WSeS (space group P-3m1, no. 164) by r2SCAN+rVV10 => cell volume per atom 19.4 A^3/atom
LaAg4Si2 (space group Cmmm, no. 65) by r2SCAN, for the best-conducting or the mean polarisation => lowest plasmon energy (best-conducting or mean polarization) 11.77 eV
Tl2MgCl4 (space group I4/mmm) by r2SCAN => heat of formation -1.61 eV per atom
C14 Laves phase YRe2 by r2SCAN => cell volume per atom 18.6 A^3/atom
Ba2SbBr (space group R-3m, no. 166) by r2SCAN+rVV10 => κL along a at 300 K (BTE, r2SCAN) 1.79 W/mK, b-axis κl at T = 300 K obtained by solving the BTE with the r²SCAN functional 1.79 W/mK, κL along c at 300 K (r2SCAN-BTE) 1.01 W/mK, κ-weighted median phonon MFP (r2SCAN, BTE, 300 K) 15.6 nm, isotopically pure average lattice thermal conductivity at 300 K (r2SCAN, BTE) 1.54 W/mK, 4-phonon to total scattering rate ratio for heat-carrying modes (phonon BTE, r2SCAN, 300 K) 18.3 %
Cu4MnTe4 (space group I-42m) by r2SCAN => density 6.47 g cm⁻³, signed distance to the hull of all other phases (positive above) 19 meV per atom, energy of cohesion 3.28 eV per atom, DOS at EF 0.47 per eV per atom
BaSrHfZrO6 (space group F-43m, no. 216) by G0W0 from r2SCAN (with r2SCAN's spin-orbit coupling added) => calculated min. direct gap (G0W0, incl. SOC) 5.54 eV, calculated Eg,dir − Eg (G0W0+SOC) 0.00 eV
hexagonal Mn3Ge (space group P63/mmc) by r2SCAN+DMFT at 600 K with a fixed double counting => relative change in resistivity for a tenfold reduction in the assumed scattering rate 1 %, DMFT power factor in the paramagnetic state at 600 K 0.1 μW/(cm K²), electronic contribution to the thermal conductivity of the paramagnetic phase at 600 K (DMFT) 8.3 W/mK
K4Ti2(O2)2F8·H2O (space group C2/c, no. 15) by r2SCAN+rVV10 => density 2.73 g cm⁻³, signed distance to the hull of all other phases (positive above) 86 meV per atom, energy of cohesion 4.57 eV per atom
LaMg2P2 (space group P-3m1, no. 164) by r2SCAN => proportion of the positive part of the thermal expansion coefficient α at 300 K cancelled by phonons with Grüneisen parameter γ < 0, from the r2SCAN functional 0.00 %, direction-averaged CLTE at 300 K (full QHA with r2SCAN) 11.8 ×10⁻⁶ K⁻¹, adiabatic temperature rise per unit pressure at 300 K from r2SCAN 5.94 K/GPa
alpha-MoGe2 (001) by r2SCAN+rVV10 => vacuum work function 4.80 eV
HgZnSeS (space group R3m, no. 160) by HSE06 => cell volume per atom 24.5 A^3/atom
Sc2GeTe4 (space group R-3m, no. 166) by HSE06 => net magnetization 0.00 Bohr magnetons per atom
InAlSb2 (space group I-42d) by HSE06 => calculated energy band gap 1.34 eV
MgCd2Te3 (space group Imm2, no. 44), temperature: 300 by r2SCAN => κL along the highest-κ direction at 300 K (r2SCAN, BTE) 5.19 W/mK, isotopically pure average lattice thermal conductivity at 300 K (r2SCAN, BTE) 5.08 W/mK, 4-phonon to total scattering rate ratio for heat-carrying modes (phonon BTE, r2SCAN, 300 K) 22.4 %, κ-weighted median phonon MFP (r2SCAN, BTE, 300 K) 187.8 nm, κL along a at 300 K (BTE, r2SCAN) 5.19 W/mK, b-axis κl at T = 300 K obtained by solving the BTE with the r²SCAN functional 4.79 W/mK
BiScO3 (space group C2/c) by AMSET without the carriers' screening of phonons (r2SCAN's bands fitted to HSE06's, with spin-orbit coupling) => electron mobility at 300 K (AMSET) 31 cm² V⁻¹ s⁻¹, AMSET power factor at 300 K and optimal electron doping 1.2 μW/(cm K²), S (AMSET, ne = 10¹⁹ cm⁻³, T = 300 K) -181 μV/K, maximum figure of merit zT under electron doping at 300 K using an assumed lattice thermal conductivity 0.04, second-best-axis μn at 300 K computed with AMSET 27 cm² V⁻¹ s⁻¹, Fröhlich scattering rate for electrons in the pristine material at 300 K 92.4 per ps